- clean Ru(0001), reaction Mo(C6H6)2 → C12H11Mo* + H* (by C-H scission), 1.01 nm² supercell: optB88-vdW//r2SCAN+rVV10 (remark: r2SCAN+rVV10 missed its lab check on barriers; a structure isn't fully relaxed; crowded by its periodic images) ΔE_TS (vs. separated reactants) -2.66 eV
- CH2N* → CH2* + N* on Mo(110): optB88-vdW//rev-vdW-DF2 (remark: the same calculation in rev-vdW-DF2 missed its lab check) energy barrier for the surface reaction from the adsorbed initial state 1.00 eV
- the gas-phase reaction Mo(cyclo[CH2CHCHCHCHCHCH])(CO)2 + SiH3OH → MoH(cyclo[CH2CHCHCHCHCHCH])(OSiH3)(CO)2, second reactant: a molecular model of a lone silanol, in its smallest model; surface modeled: silica: ωB97X-D3(BJ) q(Mo) (Hirshfeld, reactant 1) 0.37 e, separation between the H and O atoms of the second reactant's reacting bond 0.96 angstrom, Mayer bond order of the reacting H-O bond in the second reactant 0.94
- an O vacancy near the interface of Si4O5N2 on Si(001), 3.4 Å into the amorphous Si4O5N2 from interface 2, at a site bonded to 2 Si: DFT-HSE06 (remark: one site in one model; one charge is only metastable; this method missed its lab check) Fermi energy relative to the Si VBM at which charge states +2 and 0 are equally stable -0.54 eV, E_C − E_t (+2/0, Si) 1.66 eV, Fermi level above the amorphous Si4O5N2 VBM at which charge states +2 and 0 have equal formation energy 1.78 eV, CTL (+2/0) depth below the a-Si4O5N2 CBM 4.22 eV, Fermi energy relative to the Si VBM at which charge states +1 and 0 are equally stable -1.18 eV, E_C − E_t (+1/0, Si) 2.31 eV
- HfO2 (amorphous, 6.7 surface OH per nm²), Cl atom (bonded to Mo; accepting an H bond from O) of intact adsorbed MoO2Cl2, coverage = 0.84/nm2: PBEsol ΔSCF on r2SCAN+rVV10 geometries (remark: not checked against measurements; one small patch, and a learned potential made the glass) Cl 2p3/2 core-level shift (CLS) from the line of Cl bound to Mo in gas-phase MoO2Cl2 -3.39 eV
- W54Si36N10 in amorphous form, melt-and-quench structure, atoms held fixed: LDA + Kubo-Greenwood on PBEsol geometries (remark: the same calculation in r2SCAN missed its lab check on glasses; a learned potential made the glass) residual resistivity 192 μΩ·cm
- an isolated pair of neutral Fe and Br atoms, lowest electronic state found, head-on collision, by centre-of-mass energy: scalar-relativistic ωB97M-V (remark: not checked against measurements) minimum interatomic separation R_min in a collision at 1 eV 1.709 angstrom, minimum interatomic separation R_min in a collision at 3 eV 1.635 angstrom, minimum interatomic separation R_min in a collision at 10 eV 1.477 angstrom, minimum interatomic separation R_min in a collision at 30 eV 1.270 angstrom, minimum interatomic separation R_min in a collision at 100 eV 1.015 angstrom, minimum interatomic separation R_min in a collision at 300 eV 0.794 angstrom
- clean TiN(100) surface, O atom (bonded to H and C, and to Ti of the surface) of intact adsorbed MeOH, coverage = 0.86/nm2: r2SCAN on r2SCAN+rVV10 geometries ground-state partial charge on O from Bader analysis -1.22 e, net Bader charge of the core-ionized oxygen atom, core-hole charge included -0.92 e, ΔN_Bader of the adsorbate (core-hole state minus ground state, overestimates charge transfer) 0.72
- amorphous Si3N4 with 4.3 NH2 and 4.3 NH per nm², reaction [C5H9O2]* + Hf(NMe2)4 → NMe2* + [C5H9O2]Hf(NMe2)3 (Hf(NMe2)4 = tetrakis(dimethylamido)hafnium) at a full inhibitor layer of pivalic acid (bound by tBuCOOH + NH2* → C5H9O2* + NH3; 3.4 per nm²), less one molecule per cell,, 1.16 nm² cell, gas at 10 Pa: transition-state theory on r2SCAN+rVV10 (remark: not checked against measurements; from a constrained structure, not a true saddle; its edge-sharing tetrahedra may be unusually reactive; one patch of a glass that a learned potential made; the slab has a lower form; with estimated vibrations) log10 of the frequency factor for reaction of the adsorbed molecule in s⁻¹ at 250 °C 8.6, base-10 logarithm of the unimolecular rate constant from the adsorbed state in s⁻¹ at 250 °C -25.9
- gaseous SnH3(CF3)⁺, doublet, cation of: trihydrido(trifluoromethyl)tin: ωB97X-D3(BJ) vibrational zero-point energy 0.923 eV, ω_min (harmonic) 108 cm⁻¹, max. harmonic vib. freq. 2085 cm⁻¹
- quartz (SiO2) (P3221), interstitial nitrogen atom, chemical potentials referenced to the elemental phases: rev-vdW-DF2 with HSE06 band edges (remark: a lower state may be missing; not checked against measurements) formation energy ΔE_f with the Fermi level at the center of the bandgap 4.29 eV, most stable charge state with the Fermi level at midgap 0.00 e
- reaction of SiH3-NHSiH3 (H-rich nitride or polysilazane model cluster) with liquid water to break the Si–N bond with the aid of H3PO4, extra explicit waters: 3, etchant: 1 M, mechanism: associative: LC-ωPBE-D3(BJ)/SMD//B3LYP-D4 (remark: this method missed its lab check; the change with temperature is unreliable; ωB97M-V's Si-N barriers are far below those from measured etch rates) log10 k (Eyring, per bond, k in s⁻¹, 80 °C, 1 M etchant) 4.1, log10 k (Eyring, per bond, k in s⁻¹, 160 °C, 1 M etchant) 4.1
- a-Al2O3 with an OH site density of 7.2 sites/nm², reaction C2H5O* + H2O → EtOH + OH* at a full inhibitor layer of ethanol (bound by EtOH + OH* → C2H5O* + H2O; 5.4 per nm²), 1.11 nm² supercell: r2SCAN+rVV10 (remark: one patch of a glass that a learned potential made; the reference surface relaxed to a lower form; the slab has a lower form) d_TS(H–O) of the bond formed in the reaction 1.16 angstrom, d_TS(O–Al) of the bond formed in the reaction 1.98 angstrom, d_TS(O–H) of the bond cleaved in the reaction 1.27 angstrom, d_TS(O–Al) of the bond cleaved in the reaction 1.99 angstrom, minimum possible magnitude of the transition state's imaginary frequency 696 cm⁻¹, ΔE_ZPE of the transition state with respect to the isolated reactants 0.02 eV
- the gas-phase protolysis GeCl4 + CH3OH → GeCl3OCH3 + HCl: CCSD(T)//ωB97X-D3(BJ) (remark: the same calculation in ωB97M-V missed its lab check on activation energies; its basis overbinds saddles with such heavy atoms, so the barrier is probably too low) 298 K activation enthalpy for the singlet channel measured from the separated-reactant asymptote 70.3 kJ/mol
- a-InGaZnO4 obtained at a quenching rate of 270 K ps⁻¹, Ga atom (bonded to 5 O; 3.96 Å from the defect) at an O vacancy holding one H (charge -1; as H on metal; the missing O was bonded to 1 In, 1 Ga and 2 Zn; nearest metals Zn at 1.7 Å, Zn at 1.8 Å, Ga at 1.8 Å, In at 2.6 Å and Zn at 3.3 Å): HSE06 on r2SCAN geometries (remark: such values missed their lab check; a learned potential made the glass; it may ionize in a larger cell; metals trap two of the electrons, and in HSE06 such forms are almost never as stable as charge +1) ⁷¹Ga C_Q -8.6 MHz
- GaN in the flat-layer P6_3/mmc-type hexagonal structure (planarity imposed), 16.7% of cation sites occupied by Lu, lattice-matched in plane to wurtzite (0001), biaxially strained by 0%, one SQS supercell (Ga40Lu8N48): HSE06 on r2SCAN+rVV10 geometries (remark: this method missed its lab check) calculated E_gap (counting any defect levels) 2.92 eV
- gas-phase reaction ZnCl(Me-amd) → Zn(Me-amd) + Cl, Me-amd: N,N'-dimethylacetamidinato: a collision-limit estimate on ωB97M-V//PBE0-D3(BJ) (remark: not checked against measurements) upper bound on log10(k∞/s⁻¹) at 200 °C -33.5, upper bound on log10(k∞/s⁻¹) at 300 °C -24.7, upper bound on log10(k∞/s⁻¹) at 400 °C -18.5
- amorphous Si-O-C network in which 9% of the atoms are C and none are H (model stoichiometry Si42C10O64), reaction Si-O + NH3 → Si-NH2 + H-O of one molecule with one Si-O bond, 3-bond average, typical sites: r2SCAN on r2SCAN+rVV10 geometries (remark: barely checked against measurements; the glass is a bond-switching model; probably about 0.2 eV too low, to judge by coupled cluster on molecules; at some sites the attacked bond doesn't fully break; at some sites it includes the molecule's move from another atom, where it may react more easily) activation energy relative to the molecule's lowest-energy state next to the bond 2.06 eV
- Si2N2O (Cmc21), N on O's site next to O on N's site, charge -2: DFT-r2SCAN Bader effective charge of an individual O atom at a distance of 0.8 Å from the defect center -1.62 e, Bader effective charge of an individual Si atom at a distance of 1.3 Å from the defect center 2.61 e, Bader effective charge of an individual Si atom at a distance of 1.7 Å from the defect center 2.07 e, Bader effective charge of an individual Si atom at a distance of 2.4 Å from the defect center 3.13 e, Bader effective charge of an individual N atom at a distance of 2.4 Å from the defect center -2.28 e, Bader effective charge of an individual N atom at a distance of 2.5 Å from the defect center -2.29 e
- Nb2N (P-31m), one H atom captured by the Nb monovacancy: PBEsol on rescaled r2SCAN geometries (remark: not checked against measurements) log10 of the vacancy concentration per host atom required to trap 50% of the H at 100 °C -4.4, log10 of the vacancy concentration per host atom required to trap 50% of the H at 400 °C -2.6, log10 of the vacancy concentration per host atom required to trap 50% of the H at 800 °C -1.7
- zinc-blende ZnSe (F-43m), Ti on Zn's site: DFT-HSE06 (remark: this method missed its lab check on levels) 0–0 transition energy for hole capture starting from charge state 0 1.38 eV, lattice reorganization energy λ (h⁺ capture, initial q = 0) 0.28 eV, mean energy of the phonons coupled to hole capture by a centre of charge 0 25 meV, Huang–Rhys factor S (lower bound, hole capture, q = 0) 11.2, classical activation energy for non-radiative capture of a hole by the defect with charge 0 1.07 eV, emission maximum assuming radiative hole capture by a center of charge 0 1.10 eV
- reaction C2H5* → CH3CH* + H* on Si-terminated ZrSi2(021) (axes c < a < b): rev-vdW-DF2 (remark: this method missed its lab check) energy barrier for the surface reaction from the adsorbed initial state 1.04 eV
- AlN (P63mc), cleavage through a sheet of interstitial N in the (10-10) plane, wurtzite structure, 1.62 N per nm² or 1 per 4 primitive cells of the plane, neutral cell, cut between atomic planes 1.79 Å apart, with Al and N outermost on both sides: DFT-r2SCAN (remark: on a k-mesh that may miss the band edges) calculated E_g with the two halves rigidly pulled apart by 0.25 Å 1.22 eV, calculated E_g with the two halves rigidly pulled apart by 0.45 Å 1.25 eV, calculated E_g with the two halves rigidly pulled apart by 0.65 Å 1.26 eV, calculated E_g with the two halves rigidly pulled apart by 0.9 Å 1.27 eV, calculated E_g with the two halves rigidly pulled apart by 1.4 Å 1.22 eV, calculated E_g with the two halves rigidly pulled apart by 2.2 Å 1.12 eV
- I41/amd TiO2 (anatase) as a freestanding (100) slab 8 cation layers thick, 2×1 surface unit cell, area 72 Å², H2O adsorbed on both sides, 2 on each: one-shot HSE06 on r2SCAN+rVV10 orbitals and geometries (remark: not checked against measurements; sensitive to the arrangement of H; the k-mesh can miss a band edge) ionisation energy (mean of both faces) 7.79 eV
- Pca2_1 ZrO2:Ca with 3.12% Ca on the cation sublattice and 1.56% compensating plus 1.56% uncompensated V_O on the O sublattice, zero external stress, single Zr31CaO62 SQS cell, lowest-lying free (unconstrained) switching path found, 32-f.u. cell: r2SCAN+rVV10 (remark: not checked against measurements; a path that begins at a vacancy wasn't tried) ferroelectric switching barrier 30.6 meV per formula unit
- initially clean m-ZrO2(-111) after O → 2 Br exchange at 6.8 O sites per nm², 1.33 nm² surface cell: HSE06//r2SCAN+rVV10 (remark: a rebuilt layer, which a real surface needn't reach) ΔE_vac vs. the unmodified surface (referenced to the potential deep in the slab) 1.44 eV
- Ge-O bond breaking by H3PO4(aq) in GeO2 modeled as a Ge(OH)2F-OGe(OH)3 cluster, extra explicit waters: 3, etchant: 1 M, mechanism: associative: ωB97M-V/SMD//B3LYP-D4 (remark: this method missed its lab check) Gibbs free energy of the reactant complex relative to the separated reactants at 25 °C 2.4 kJ/mol, relative Gibbs energy of TS1 (Ge-O formation, 25 °C, separated reactants taken as zero) 8.8 kJ/mol, Gibbs free energy of the first intermediate (adduct) relative to the separated reactants at 25 °C -9.8 kJ/mol, ΔG‡(TS2, H transfer) measured from the separated reactants at 25 °C 16.8 kJ/mol, relative Gibbs energy of the adduct INT2 (25 °C, separated reactants as zero) 5.1 kJ/mol, ΔG(separated reactants → Ge-O cleavage TS3) at 25 °C 34.5 kJ/mol
- one Ni atom on free-standing monolayer 1H-MoS2 with Nb in place of one Mo, where it lands: r2SCAN+rVV10 QTAIM charge of Ni 0.58 e, local magnetic moment on the Ni atom from Hirshfeld partitioning 0.84 μ_B, net spin magnetization 1 μ_B, closest Ni–S distance 2.17 angstrom, closest Ni–Nb distance 2.64 angstrom
- the gas-phase abstraction SiCl4 + H → SiCl3 + HCl: ωB97M-V//ωB97X-D3(BJ) molar reaction enthalpy Δ_rH at T = 298 K 33.0 kJ/mol, reaction Gibbs free energy (T = 100 °C, p = 1 bar) 10.3 kJ/mol, reaction Gibbs free energy (T = 200 °C, p = 1 bar) 4.5 kJ/mol, reaction Gibbs free energy (T = 300 °C, p = 1 bar) -1.0 kJ/mol, reaction Gibbs free energy (T = 400 °C, p = 1 bar) -6.2 kJ/mol
- the reaction C2H2* → CHC* + H* on Rh(111) precovered with 4.0 CH3C per nm², 1.01 nm² cell: rev-vdW-DF2 (remark: this method missed its lab check on clean surfaces' barriers) energy barrier for the surface reaction from the adsorbed initial state 0.99 eV, activation barrier for the back reaction starting from separately adsorbed products 0.72 eV, ΔΔE_TS (covered − clean, each vs. gas phase) 0.16 eV
- gaseous Hf(NCO), name: (isocyanato)hafnium: ωB97M-V//ωB97X-D3(BJ) energy of the optimised anion relative to the vertically formed anion -0.10 eV
- gas-phase reaction BMe2(NEtMe) → BMe2(NHMe) + C2H4: CCSD(T)//PBE0-D3(BJ) (remark: not checked against measurements) single-step enthalpy barrier at 298 K 343.6 kJ/mol